DFT results

Compound; Symmetry; Case; Functional; Remark; Result
SnSiO4; Cmmm; -0.5% uniaxial strain along [100]; DFT (PBE); without LO-TO splitting; highest Γ-point phonon frequency 806 cm⁻¹
TiMoRu3Ni3; P4mm; -; MACE-MPA-0 (machine-learned potential); -; "C44 130.7 GPa; Poisson's ratio from the Hill-averaged bulk and shear moduli 0.316; polycrystalline P-wave velocity 5.884 km s⁻¹; polycrystalline shear wave velocity 3.053 km s⁻¹; θD from elastic constants 430.1 K"
CaSnCl4; P4/nmm; under an applied pressure of 3 GPa; rev-vdW-DF2; -; volume 23 Å³ per atom
HfTi3C4; C2/m; -; GFN1-xTB (tight binding); -; "isotropic shear modulus μ (Hill approximation) 130.2 GPa; aggregate Young's modulus Y (VRH) 327.9 GPa; Poisson's ratio from the Hill-averaged bulk and shear moduli 0.259; polycrystalline P-wave velocity 7.355 km s⁻¹; polycrystalline shear wave velocity 4.193 km s⁻¹; θD from elastic constants 636.1 K"